DFT results

| crystal | theory | work of separation (WoS) [J/m2] | shortest interatomic distance across the interface [Å] | interface dipole barrier [eV] |
|---|---|---|---|---|
| Ba3As14 (010)/PtS (101) interface | r²SCAN+rVV10 | 1.20 | 2.39 | -0.40 |